Calculated properties

When a pair made of antisite As on the Ga sublattice and the Ga vacancy in GaAs (gallium monoarsenide) (charge 0, spin 1/2, about C1 symmetry, nucleus: As with 4 Ga at 2.45 to 2.48 Å, 4.05 Å from the atom with the most spin) is calculated with PBEsol on HSE06 geometries (remark: probably depends on the cell's size), the eQV_zz/h at the ⁷⁵As nucleus is 9.37 MHz and the Voronoi spin population of the atom is 0.044 electrons.